First-principles data

crystal; space group; case; functional; result
hexagonal NaBeSb; P6_3/mmc; temperature: 300, grain: 50; Boltzmann equation in PET-MAD, on a structure that the potential relaxed and DFT didn't; "coherence fraction κC/κL at 300 K (MLIP, BTE) 0.0 %; four-phonon scattering rate normalized to the total rate for heat-carrying phonons at 300 K (BTE with MLP force constants) 19 %; κ-weighted median phonon MFP (MLIP, BTE, 300 K) 39.1 nm; orientationally averaged lattice thermal conductivity κ_lat with grain-boundary scattering (d = 50 nm, T = 300 K, ML potential, BTE) 4.6 W/(m·K)"
trigonal Th2N2S; P-3m1; temperature: 300; Boltzmann equation in PET-MAD, on a structure that the potential relaxed and DFT didn't; "coherence fraction κC/κL at 300 K (MLIP, BTE) 0.0 %; four-phonon scattering rate normalized to the total rate for heat-carrying phonons at 300 K (BTE with MLP force constants) 6 %; κ-weighted median phonon MFP (MLIP, BTE, 300 K) 65.5 nm"
cubic MgSc2Te4; Fd-3m; temperature: 300, grain: 50; Boltzmann equation in PET-MAD, on a structure that the potential relaxed and DFT didn't; "coherence fraction κC/κL at 300 K (MLIP, BTE) 4 %; four-phonon scattering rate normalized to the total rate for heat-carrying phonons at 300 K (BTE with MLP force constants) 8 %; κ-weighted median phonon MFP (MLIP, BTE, 300 K) 85.5 nm; orientationally averaged lattice thermal conductivity κ_lat with grain-boundary scattering (d = 50 nm, T = 300 K, ML potential, BTE) 1.77 W/(m·K)"
cubic ScNiP; F-43m; temperature: 300; Boltzmann equation in PET-MAD, on a structure that the potential relaxed and DFT didn't; "coherence fraction κC/κL at 300 K (MLIP, BTE) 2 %; four-phonon scattering rate normalized to the total rate for heat-carrying phonons at 300 K (BTE with MLP force constants) 7 %; κ-weighted median phonon MFP (MLIP, BTE, 300 K) 21.7 nm"
monoclinic La2ZnSe2Br4; C2; temperature: 300; Boltzmann equation in PET-MAD, on a structure that the potential relaxed and DFT didn't; "coherence fraction κC/κL at 300 K (MLIP, BTE) 11 %; four-phonon scattering rate normalized to the total rate for heat-carrying phonons at 300 K (BTE with MLP force constants) 6 %; κ-weighted median phonon MFP (MLIP, BTE, 300 K) 15.7 nm"
orthorhombic SrZnO2; Pnma; temperature: 300; Boltzmann equation in PET-MAD, on a structure that the potential relaxed and DFT didn't; "coherence fraction κC/κL at 300 K (MLIP, BTE) 7 %; four-phonon scattering rate normalized to the total rate for heat-carrying phonons at 300 K (BTE with MLP force constants) 5 %; κ-weighted median phonon MFP (MLIP, BTE, 300 K) 19.3 nm"
Ba3GeO; Pnma; temperature: 300; Boltzmann equation in PET-MAD, on a structure that the potential relaxed and DFT didn't; "coherence fraction κC/κL at 300 K (MLIP, BTE) 21 %; four-phonon scattering rate normalized to the total rate for heat-carrying phonons at 300 K (BTE with MLP force constants) 12 %; κ-weighted median phonon MFP (MLIP, BTE, 300 K) 7.8 nm"
tetragonal HgBeF4; I4_1/a; temperature: 300; Boltzmann equation in PET-MAD, on a structure that the potential relaxed and DFT didn't; "coherence fraction κC/κL at 300 K (MLIP, BTE) 16 %; four-phonon scattering rate normalized to the total rate for heat-carrying phonons at 300 K (BTE with MLP force constants) 11 %; κ-weighted median phonon MFP (MLIP, BTE, 300 K) 6.5 nm"
triclinic Na2Ca5I12; P-1; temperature: 300; Boltzmann equation in PET-MAD, on a structure that the potential relaxed and DFT didn't; "coherence fraction κC/κL at 300 K (MLIP, BTE) 27 %; four-phonon scattering rate normalized to the total rate for heat-carrying phonons at 300 K (BTE with MLP force constants) 18 %; κ-weighted median phonon MFP (MLIP, BTE, 300 K) 9.6 nm"
half-Heusler TiPtSn; -; temperature: 300; Boltzmann equation in PET-MAD, on a structure that the potential relaxed and DFT didn't; "coherence fraction κC/κL at 300 K (MLIP, BTE) 0.0 %; four-phonon scattering rate normalized to the total rate for heat-carrying phonons at 300 K (BTE with MLP force constants) 7 %; κ-weighted median phonon MFP (MLIP, BTE, 300 K) 117.6 nm"
tetragonal RbAgHg3O4; P-42m; temperature: 300; Boltzmann equation in PET-MAD, on a structure that the potential relaxed and DFT didn't; "coherence fraction κC/κL at 300 K (MLIP, BTE) 30 %; four-phonon scattering rate normalized to the total rate for heat-carrying phonons at 300 K (BTE with MLP force constants) 19 %; κ-weighted median phonon MFP (MLIP, BTE, 300 K) 9.6 nm"
Ba2ZnSb2; Ibam; temperature: 300; Boltzmann equation in PET-MAD, on a structure that the potential relaxed and DFT didn't; "coherence fraction κC/κL at 300 K (MLIP, BTE) 8 %; four-phonon scattering rate normalized to the total rate for heat-carrying phonons at 300 K (BTE with MLP force constants) 8 %; κ-weighted median phonon MFP (MLIP, BTE, 300 K) 15.3 nm"
monoclinic SrB2O4; C2/c; temperature: 300; Boltzmann equation in PET-MAD, on a structure that the potential relaxed and DFT didn't; "coherence fraction κC/κL at 300 K (MLIP, BTE) 7 %; four-phonon scattering rate normalized to the total rate for heat-carrying phonons at 300 K (BTE with MLP force constants) 25 %; κ-weighted median phonon MFP (MLIP, BTE, 300 K) 5.8 nm"
trigonal CuZn3RhO5; P3m1; temperature: 300; Boltzmann equation in PET-MAD, on a structure that the potential relaxed and DFT didn't; "coherence fraction κC/κL at 300 K (MLIP, BTE) 1 %; four-phonon scattering rate normalized to the total rate for heat-carrying phonons at 300 K (BTE with MLP force constants) 10 %; κ-weighted median phonon MFP (MLIP, BTE, 300 K) 59.8 nm"
orthorhombic Li2GeS3; Cmc2_1; temperature: 300; Boltzmann equation in PET-MAD, on a structure that the potential relaxed and DFT didn't; "coherence fraction κC/κL at 300 K (MLIP, BTE) 3 %; four-phonon scattering rate normalized to the total rate for heat-carrying phonons at 300 K (BTE with MLP force constants) 14 %; κ-weighted median phonon MFP (MLIP, BTE, 300 K) 43.1 nm"
hexagonal La2Zn3P4; P6_3/mmc; temperature: 300; Boltzmann equation in PET-MAD, on a structure that the potential relaxed and DFT didn't; "coherence fraction κC/κL at 300 K (MLIP, BTE) 4 %; four-phonon scattering rate normalized to the total rate for heat-carrying phonons at 300 K (BTE with MLP force constants) 17 %; κ-weighted median phonon MFP (MLIP, BTE, 300 K) 22.1 nm"